RbIn8As7Te2 (space group P-4m2), (001) surface by r2SCAN (remark: may be polar) -> E_surf 0.66 J/m²
(01-12)-oriented YZnGaGe surface (space group P-3m1) by r2SCAN -> E_surf 0.88 J/m²